crystal; space group; system; method; change in relaxation volume upon pair formation [Å³]; largest shift in position of any host atom [angstrom]; F Bader charge [e]; minimum F-Mo distance [angstrom]; off-center displacement of F [angstrom]; H Bader charge [e]
Mo (molybdenum); No. 229; interstitial H paired with F sitting off-centre in the Mo vacancy, supercell of 108 sites, d(F–H) = 2.66 Å, 2 host neighbors in common, CN(F–Mo) = 5, CN(H–Mo) = 4; r2SCAN meta-GGA; 0.1; 0.16; -0.80; 2.18; 1.07; -0.52